DFT results

PBEsol predicts that a neutral phosphorus monovacancy (site 3 of 4) in In5AlP6 in Pmm2, no. 25 (24-atom cell) (remark: doubtful) has a net spin moment of the cell of 0.443 μB and a largest spin moment on one atom of 0.037 μB.
PBEsol predicts that substitutional sulfur on the oxygen site (site 1 of 3) in ScMnO3 in P21/c, no. 14 (1 in 24) (remark: not the ground state) has a net spin moment of the cell of 32 μB and a largest spin moment on one atom of 3.382 μB.
r2SCAN predicts that substitutional arsenic on the selenium site (next to 1 La, 3 Na and 2 Y) in Na2LaYSe4 in P2/m, no. 10 (1 in 16) has a net spin moment of the cell of 1 μB and a largest spin moment on one atom of 0.531 μB.
AM05 predicts that Ge substituting for Sb in ScSbO4 in I41md (1 in 4) (remark: doubtful: the moment doesn't fit the electron count, so bands are partly filled on this k-mesh) has a net spin moment of the cell of 0.884 μB and a largest spin moment on one atom of 0.180 μB.
M05-2X predicts that a neutral carbon monovacancy in HgC4N2H4Br2 in C2/m, no. 12 (26-atom cell) (remark: doubtful: the cell's symmetry or starting geometry may have kept it from a lower structure) has a net spin moment of the cell of 2 μB.
PBEsol gives substitutional germanium on the aluminum site (site 3 of 7) in Al7As2Sb5 in R3m, no. 160 (1 in 21) (remark: doubtful: it relaxed to a cell whose proportions differ from the given one's by over 8%) a net spin moment of the cell of 0.326 μB and a largest spin moment on one atom of 0.036 μB.
OFR2 gives a neutral manganese monovacancy (4-fold site) in Mn4SnO8 in C2/m, no. 12 (26-atom cell) (remark: not the ground state) a net spin moment of the cell of 25 μB and a largest spin moment on one atom of 3.906 μB.
PBEsol gives S substituting for I (site 2 of 2) in Na5BrI4 in I4/mmm (1 in 12) a net spin moment of the cell of 1 μB and a largest spin moment on one atom of 0.642 μB.
r2SCAN+rVV10 gives Pd substituting for P (site 1 of 4) in β-ZnP2 in P21/c (1 in 32) a net spin moment of the cell of 1 μB and a largest spin moment on one atom of 0.189 μB.
r2SCAN predicts that Pt substituting for Ni in a sheet of Sn2NiF6 (1 in 4) (remark: doubtful) has a net spin moment of the cell of 8 μB.
LDA predicts that a neutral O interstitial in Cd6SnO8 in Fm-3m (30-atom cell) has a net spin moment of the cell of 0.092 μB and a largest spin moment on one atom of 0.028 μB.
DD-r2SCANH gives a neutral aluminum monovacancy (site 3 of 3) in InAl3As4 in P3m1, no. 156 (32-atom cell) (remark: doubtful) a net spin moment of the cell of 0.500 μB and a largest spin moment on one atom of 0.062 μB.
TASK gives substitutional copper on the germanium site in a sheet of Ge2AlTaO6 (1 in 6) a net spin moment of the cell of 1 μB and a largest spin moment on one atom of 0.547 μB.
r2SCAN gives a neutral V-on-Sr antisite in SrAlVO5 in C2/c (32-atom cell) a net spin moment of the cell of 3 μB.
r2SCAN+rVV10 predicts that a neutral oxygen monovacancy (3-fold site) in lithium manganese phosphate in Cmcm, no. 63 (28-atom cell) (remark: not the ground state) has a net spin moment of the cell of 20 μB and a largest spin moment on one atom of 4.392 μB.
r2SCAN predicts that a neutral magnesium antisite on the hafnium site in MgZnHfO4 in Imma, no. 74 (28-atom cell) has a net spin moment of the cell of 1.999 μB and a largest spin moment on one atom of 0.290 μB.
MS0 predicts that substitutional lutetium on the niobium site in wolframite indium niobate (25% Lu) has a net spin moment of the cell of 2 μB and a largest spin moment on one atom of 0.613 μB.
r2SCAN gives a neutral zirconium monovacancy in Na2MgZrSe4 in P2/m, no. 10 (32-atom cell) (remark: doubtful: the moment doesn't fit the electron count, so bands are partly filled on this k-mesh) a net spin moment of the cell of 2.997 μB and a largest spin moment on one atom of 0.413 μB.
PBEsol predicts that a neutral Ca vacancy in PbFCl-type CaHCl in P4/nmm (48-atom cell) has a net spin moment of the cell of 2 μB and a largest spin moment on one atom of 0.200 μB.
HSEsol gives the neutral cobalt self-interstitial in SrCo4O8 in R-3m, no. 166 (26-atom cell) a net spin moment of the cell of 4.995 μB and a largest spin moment on one atom of 2.590 μB.
r2SCAN+D3(BJ)-ATM predicts that substitutional silver on the mercury site (next to 4 S) in HgZn3S3Se in P3m1, no. 156 (12.5% Ag) (remark: doubtful: the moment doesn't fit the electron count, so bands are partly filled on this k-mesh) has a net spin moment of the cell of 0.556 μB and a largest spin moment on one atom of 0.086 μB.
HSE06 gives a neutral nickel antisite on the yttrium site in yttrium nickelate in R-3c, no. 167 (40-atom cell) (remark: doubtful) a net spin moment of the cell of 5 μB and a largest spin moment on one atom of 1.782 μB.
PBEsol gives a neutral germanium antisite on the cobalt site in Fe6CoGe in R-3m, no. 166 (32-atom cell) (remark: doubtful) a net spin moment of the cell of 55.22 μB.
r2SCAN gives substitutional zinc on the gold site in MnPd9Au2 in P4/mmm, no. 123 (1 in 4) (remark: doubtful) a net spin moment of the cell of 11.35 μB.